Crystal & Space group & System & Functional & Lowest optical phonon frequency at Γ (imaginary shown as negative) [cm⁻¹] \\
\hline
Ba2HfOS3 & Immm & - & SevenNet-0 (machine-learned potential) & 32.02 \\
C2H6N4Se2 & P21/c & pressure: 1.5 GPa & PET-MAD-S 1.6+D3(BJ) (machine-learned potential) & 64.83 \\